Calculated properties

compound	space group	system	theory	remark	result
BeTe	F-43m	uniaxially strained by +1% along [001]	vdW-DF3-opt2	-	energy relative to the unstrained cell 0.375 meV/atom; uniaxial stress, positive in tension 0.791 GPa
BaRuAs	P4/nmm	(001) plane strained biaxially by +1%	PET-OMat-S (machine-learned potential)	-	energy relative to the unstrained cell 2.136 meV/atom; mean in-plane stress, positive in tension 1.175 GPa
YSc5WO12	P1	(001) plane strained biaxially by -1%	r2SCAN meta-GGA	-	energy relative to the unstrained cell 2.223 meV/atom; mean in-plane stress, positive in tension -3.081 GPa
Cu2ZnSiS4	Pmn2_1	uniaxially strained by +2.25% along [001], zero transverse strain	PET-MAD-S 1.6 (machine-learned potential)	-	energy relative to the unstrained cell 4.539 meV/atom; uniaxial stress, positive in tension 3.538 GPa
MgZrIrIn	F-43m	uniaxially strained by +3% along [110], zero transverse strain	TM	-	energy relative to the unstrained cell 11.68 meV/atom; uniaxial stress, positive in tension 6.819 GPa
Ta6O	C2/m	(001) plane strained biaxially by +1.2%	SevenNet-0 (machine-learned potential)	-	energy relative to the unstrained cell 1.944 meV/atom; mean in-plane stress, positive in tension 1.522 GPa
RbTaF3	Pm-3m	(001) plane strained biaxially by -2.25%	r2SCAN meta-GGA	doubtful	energy relative to the unstrained cell 5.282 meV/atom
Li2PtH6	Fm-3m	(001) plane strained biaxially by +2.4%	optB88-vdW	-	energy relative to the unstrained cell 2.078 meV/atom; mean in-plane stress, positive in tension 1.607 GPa
Al4CO4	Cmc21	+1% uniaxial strain along [010]	r2SCAN+D3(BJ)-ATM	-	energy relative to the unstrained cell 0.505 meV/atom; uniaxial stress, positive in tension 1.320 GPa
Li2RaGeSe4	I-42m	(001) plane strained biaxially by +0.8%	r2SCAN meta-GGA	-	energy relative to the unstrained cell 0.692 meV/atom; mean in-plane stress, positive in tension 0.513 GPa
Ba2Ag2S2Se	C2/m	+3% biaxial strain in the (001) plane, other dimensions held	N12	-	energy relative to the unstrained cell 13.04 meV/atom; mean in-plane stress, positive in tension 2.506 GPa
Ga2SbS4	I4/m	(001) plane strained biaxially by +0.8%	mBEEF	-	energy relative to the unstrained cell 0.417 meV/atom; mean in-plane stress, positive in tension 0.427 GPa
Y3CuSnS7	P63	+3% biaxial strain in the (0001) plane, other dimensions held	r2SCAN meta-GGA	-	energy relative to the unstrained cell 17.31 meV/atom; mean in-plane stress, positive in tension 4.016 GPa
ilmenite LiNbO3	-	under +3% shear between [1-100] and [11-20]	rev-vdW-DF2	-	energy relative to the unstrained cell 1.804 meV/atom; shear stress 1.678 GPa
γ-Si3N4	Fd-3m	(111) plane strained biaxially by +2%	non-SCC DFTB (tight binding)	-	energy relative to the unstrained cell 9.432 meV/atom; mean in-plane stress, positive in tension 7.908 GPa
cubic Hf3N4	I-43d	+3% uniaxial strain along [110], other dimensions held	PET-MAD-S 1.6 (machine-learned potential)	-	energy relative to the unstrained cell 7.963 meV/atom; uniaxial stress, positive in tension 6.776 GPa
GeTiO4	Cc	+2% equibiaxial strain in (100), other strain components zero	r2SCAN meta-GGA	-	energy relative to the unstrained cell 0.833 meV/atom; mean in-plane stress, positive in tension 0.399 GPa
Tl2Pb2S3	C2/m	(001) plane strained biaxially by -2%	BEEF-vdW	-	energy relative to the unstrained cell 4.752 meV/atom; mean in-plane stress, positive in tension -1.188 GPa
LiIO3	P6_3	(0001) plane strained biaxially by +0.8%	PET-OMAD-S+D3(BJ) (machine-learned potential)	-	energy relative to the unstrained cell 0.658 meV/atom; mean in-plane stress, positive in tension 1.099 GPa
B3N2P	I-4m2	uniaxially strained by -0.8% along [110]	GFN1-xTB (tight binding)	-	energy relative to the unstrained cell 0.684 meV/atom; uniaxial stress, positive in tension -3.513 GPa
Al3BP3As	Pmm2	+0.5% biaxial strain in the (001) plane	DFT (PBEsol)	-	energy relative to the unstrained cell 0.415 meV/atom; mean in-plane stress, positive in tension 0.738 GPa
ScAuAg	I4mm	uniaxially strained by +1% along [110]	PET-MAD-S 1.6 (machine-learned potential)	-	energy relative to the unstrained cell 0.952 meV/atom; uniaxial stress, positive in tension 1.626 GPa
Ag2CdSnS4	Pm	+4.5% uniaxial strain along [100], other dimensions held	DFT (PBEsol)	-	energy relative to the unstrained cell 13.32 meV/atom; uniaxial stress, positive in tension 3.869 GPa
Li2PbGeS4	I-42m	+2.4% uniaxial strain along [001]	DFT-LDA	-	energy relative to the unstrained cell 1.515 meV/atom; uniaxial stress, positive in tension 0.984 GPa